DFT results

Calculations on Fe2Pd5 (C2/c) with PBEsol yield a length of lattice vector a of 12.05 Å, a cell parameter along the b axis of 4.641 Å, a unit-cell edge length c of 6.993 Å, a crystal density of 10.96 g/cc, a ⟨d_NN⟩ of 2.617 Å and a lattice parameter β (conventional cell) of 94.15 °.

Calculations on Pt6Cu5Al intermetallic (Cmmm, #65) with PBEsol yield a lowest q = 0 optical phonon frequency ν_opt (minus sign if imaginary) of 74.10 cm⁻¹.